Simulation summary

Calculations on CaCdAl4 [F-43m] with PET-OMAD-S (machine-learned potential) (remark: without LO-TO splitting) yield a highest Γ-point phonon frequency of 375 cm^-1. Calculations on ordered Na₀.₅Li₀.₅InTe₂ [I4̄, no. 82] with DFT-r2SCAN (remark: without LO-TO splitting) yield a highest Γ-point phonon frequency of 263 cm^-1.